Calculated properties

According to rev-vdW-DF2, the band of the bend of OH bonded to Si (the higher in wavenumber of 2 such; 2 modes per cell) at the reacting site after the step O-SiMe3* + Sn(NMe2)4 → O-Sn(NMe2)3* + SiMe3(NMe2) (earlier: SiMe3(NMe2) binds at O-H and loses NMe2 as HNMe2) on low-cristobalite SiO₂(101) (single-silanol coverage: 4.9 nm⁻²) (in-plane cell area of 1.6 nm²) (remark: not checked against measurements; the product may have lower forms) has an IIR per cell (E ⊥ surface) of 21 km/mol.